First-principles data

When Mg at the Σ11 (332)[1-10] symmetric tilt grain boundary in fcc Al (0.89 solute atoms per nm²) is calculated with GGA-PBEsol (remark: the same calculation in r2SCAN missed its lab check), the segregation energy at the most stable site, relative to the most stable site in bulk Al (negative = bound) is -0.23 eV.